First-principles data

With r²SCAN-D4/SMD//B3LYP-D4, we obtain for hydrolytic Si–N scission mediated by aqueous HF in a Si(OH)₃-NH₂ cluster representing silicon nitride (3 added explicit waters, c(etchant) = 1 mol/L, along the associative path) (remark: this method missed its lab check; the change with temperature is unreliable; another path, with a much lower barrier, may be taken instead; ωB97M-V's Si-N barriers are far below those from measured etch rates) a log10 of the Eyring rate per bond in s⁻¹ (80 °C, 1 mol/L of etchant) of 10.5. With LAK on r²SCAN geometries, we obtain for an In atom (bonded to 6 O at 2.10 to 2.31 Å) in amorphous In-Zn-O with In:Zn = 1:1 (melt-quench model no. 4, without defects) (remark: such values missed their lab check, which had only other elements; a learned potential made the glass) a quadrupole coupling C_Q of ¹¹⁵In of 253 MHz. With rev-vdW-DF2//r²SCAN+rVV10, we obtain for the reaction Si-H* + SnCl4 → Si-SnCl3* + HCl on Si(110) covered by a monolayer of hydrogen (one atom bound to each uppermost Si) (1.25 nm² of surface per supercell) (remark: r2SCAN+rVV10 missed its lab check on barriers) an activation barrier (from the adsorbed state) of 1.70 eV and a transition-state energy (relative to the separated reactants) of 1.36 eV. With PBEsol (partly with r²SCAN force constants) + T-matrix and Boltzmann transport, we obtain for Er incorporated on the Ga sublattice in beta-Ga₂O₃ (octahedral Ga site, neutral charge state, defect concentration 1 × 10²⁰ cm⁻³) (remark: the same calculation in r2SCAN missed its lab check) a mean phonon-defect scattering rate from the force-constant change alone (1.5 THz) of 2.1 ns⁻¹, a mean phonon-defect scattering rate from the force-constant change alone (2 THz) of 14 ns⁻¹, a mean phonon-defect scattering rate from the force-constant change alone (3 THz) of 62 ns⁻¹, a mean phonon-defect scattering rate from the force-constant change alone (4 THz) of 54 ns⁻¹ and a mean phonon-defect scattering rate from the force-constant change alone (6 THz) of 37 ns⁻¹. Calculations on the reaction TaOBr₂(g) + e⁻ → TaBr₂⁻(g) + O(g) with PBE0-D3(BJ)//ωB97X-D3(BJ) (remark: not checked against measurements; a ground state's spin is unsure) yield a thermochemical threshold energy at 0 K of 6.40 eV. With DFT-LDA, we obtain for wz-AlN with a cation-site Sc concentration of 33.3% ((0001) film with ε_xx = ε_yy = 0% in the film plane, one Al₃₂Sc₁₆N₄₈ SQS supercell, all dipoles reversed together via the layered hexagonal structure) (remark: not checked against measurements) a switching barrier of 176.7 meV per formula unit and an energy of the reversed state relative to the start, with the dopants left in place of 1.3 meV per formula unit. Calculations on S on C's site in C (space group Fd-3m) (charge +2, no free-carrier scattering, 1e20 defects/cm³) with HSE06 (partly with r²SCAN force constants) + T-matrix and Boltzmann transport (remark: the same calculation in r2SCAN missed its lab check on dopants that give free carriers; from a small supercell, whose images affect the defect strongly) yield a mean phonon-defect scattering rate from the force-constant change alone (4 THz) of 0.025 ns⁻¹, a mean phonon-defect scattering rate from the force-constant change alone (6 THz) of 0.13 ns⁻¹, a mean phonon-defect scattering rate from the force-constant change alone (8 THz) of 0.47 ns⁻¹, a mean phonon-defect scattering rate from the force-constant change alone (12 THz) of 2.8 ns⁻¹, a mean phonon-defect scattering rate from the force-constant change alone (16 THz) of 16 ns⁻¹ and a mean phonon-defect scattering rate from the force-constant change alone (24 THz) of 39 ns⁻¹. Calculations on the gas-phase reaction ZnCl(NMe2) → Zn(NMe2) + Cl with a collision-limit estimate on PBE0-D3(BJ) (remark: not checked against measurements) yield a log10 of an upper bound on the high-pressure rate constant in s⁻¹ (200 °C) of -31.4, a log10 of an upper bound on the high-pressure rate constant in s⁻¹ (300 °C) of -22.9 and a log10 of an upper bound on the high-pressure rate constant in s⁻¹ (400 °C) of -16.9. Calculations on a C atom (in C6H19HfN4; bonded to 2 H, N and C; one of 2 alike) of the adsorbed product of the step O-Hf(NEtMe)3* + N2H4 → O-Hf(NEtMe)2(NHNH2)* + HNEtMe (earlier: Hf(NEtMe)4 binds at O-H and loses NEtMe as HNEtMe) on α-cristobalite SiO2(101) with 4.9 single silanols per nm² (coverage 0.61 per nm²) with r²SCAN on r²SCAN+rVV10 geometries (remark: the product may have lower forms) yield a Bader charge of C (ground state) of 0.41 e, a Bader charge of C (with the core hole, counting its charge) of -0.74 e, an adsorbate's gain of Bader electrons with the core hole (which overstates the charge transfer) of 0.08 and a range of the initial-state C 1s shifts over the like atoms (highest less lowest) of 0.07 eV. With CCSD(T)//ωB97X-D3(BJ), we obtain for gaseous Ge(OH)(OiPr) (name: hydroxo(isopropoxo)germanium) (remark: not checked against measurements) a vertical ionization energy of 9.88 eV, an adiabatic ionization energy of 9.22 eV, an adiabatic electron affinity of 0.16 eV and an anion vertical detachment energy of 0.37 eV. Calculations on (Zn, Mo)-codoped w-GaN with Zn on 6.25% and Mo on 2.08% of cation sites (unstressed, disorder represented by a single Ga₄₄Zn₃MoN₄₈ quasirandom cell) with r²SCAN+rVV10 (remark: not checked against measurements) yield a lattice constant a of 3.188 Å and a lattice constant c of 5.183 Å. With ωB97M-V//r²SCAN+rVV10, we obtain for NH₃ on hydroxyl-covered rutile SnO₂ (110) with μ1-OH and bridging OH densities of 4.7 and 4.7 nm⁻², respectively (coverage 0.78 per nm², reacted: NH4 (with H from the surface, unbound)) (remark: not checked against measurements; depends on the slab's thickness; other products may be lower) a reactive adsorption energy from the gas (negative if exothermic) of -0.58 eV. With HSE06 hybrid DFT, we obtain for V_O + N near the interface of a-HfO₂ on a-InGa₃Zn₂O₈ (d_int = 1.0 Å (in a-HfO₂, from interface #1)) (remark: one site in one model) a net spin moment (charge state +2) of 1 μB, a length of the N atom's shortest bond, to O (charge state +2) of 1.348 Å, an intrinsic atomic orbital (IAO) charge of the N atom (charge state +2) of -0.38 e and a largest Hirshfeld spin of one atom, on N (charge state +2) of 0.60 μB. With r²SCAN + T-matrix and Boltzmann transport, we obtain for Fe incorporated on the Zn sublattice in B4 ZnO (charge state +1, 5 unpaired electrons, free-carrier scattering neglected, defect concentration 1 × 10²⁰ cm⁻³, T = 300 K, RTA) (remark: this method missed its lab check on dopants that give free carriers; the defect's scattering is probably a little low; leaves out scattering by the defect's spin or reorientation) a phonon frequency (below which 50% of the heat is carried) of 2.2 THz and a phonon mean free path (below which 50% of the heat is carried) of 120 nm. Calculations on a Zn atom (bonded to 4 O at 1.88 to 2.02 Å) in amorphous Ga-Zn oxide (Ga:Zn = 2:1) (defect-free, quenched sample 1) with r²SCAN with semicore states (remark: such values missed their lab check; a learned potential made the glass) yield a quadrupole coupling C_Q of ⁶⁷Zn of -22.8 MHz. Calculations on an R-type WSe₂ homobilayer with AbA AbA stacking (-4% equibiaxial strain, bottom-up stacking notation, uppercase anions) with DFT-LDA (remark: not checked against measurements) yield an energy relative to AbA BcB stacking of 57.27 meV per unit cell and an interlayer spacing between the facing atomic planes of 3.823 Å.